DFT results

Within PBEsol on HSE06 geometries, Mo substituting for Al in AlN (charge -1, spin 2, about C1 symmetry, nucleus: Al with 4 N at 1.82 to 1.90 Å, 3.19 Å from the atom with the most spin) (remark: the isotropic part lacks core polarization) is found to have an isotropic ²⁷Al hyperfine coupling a of 9.18 MHz and an axial ²⁷Al hyperfine coupling b (A∥ = a + 2b) of -0.52 MHz.
Within r2SCAN, CuZn in Pm$\bar{3}$m ([100] tensile deformation with full transverse and shear relaxation) (remark: this method missed its lab check; so low a stress is rough, and there may be a later peak) is found to have an ideal tensile strength (first peak of the true stress) of 0.86 GPa and a ratio of the ideal strength to the Young's modulus of 0.036.